Computed values

[r2SCAN meta-GGA] Li2In (P6/mmm): ΔHf = -0.33 eV atom⁻¹
[GGA-PBEsol] HfNbN2 (P-3m1): total magnetic moment per atom = 0.00 μ_B/atom